PBEsol run on RuRh3 (space group P4/mmm, tetragonal) finished: atomic volume = 13.5 Å^3/atom
r2SCAN run on SrLa4Mg (space group P4/mmm, tetragonal) finished: atomic volume = 38.1 Å^3/atom
PBEsol run on HfFe6Sn6 (space group P6/mmm, hexagonal) (remark: not the ground state) finished: atomic volume = 16.2 Å^3/atom
r2SCAN+SOC run on Ti2PtSi2 (space group P4/mbm, tetragonal) finished: atomic volume = 14.7 Å^3/atom
PET-OMat-S (machine-learned potential) run on CoPdNi5 (space group R3m, rhombohedral) finished: atomic volume = 11.6 Å^3/atom
r2SCAN+D3(BJ) run on Li2Y2IBr7 (space group Cm, monoclinic) finished: atomic volume = 30.3 Å^3/atom
HSE12s run on Ag2ClBr (space group I-42d, tetragonal) finished: atomic volume = 29.4 Å^3/atom
LDA run on Cd3Al2GaBi3Te3 (space group Cm, monoclinic) finished: atomic volume = 32.0 Å^3/atom
MACE-MPA-0 (machine-learned potential) run on Co4CuSe8 (space group F-43m, cubic) finished: atomic volume = 19.6 Å^3/atom
PET-OMAD-S (machine-learned potential) run on Ba2Mg2BiAsH2 (space group P21/m) finished: atomic volume = 23.8 Å^3/atom
SevenNet-0 (machine-learned potential) run on Zr3Ni (space group Cmcm, orthorhombic) finished: atomic volume = 20.0 Å^3/atom
PBEsol run on Ba3BiAsS8 (space group P3m1, trigonal) finished: atomic volume = 27.2 Å^3/atom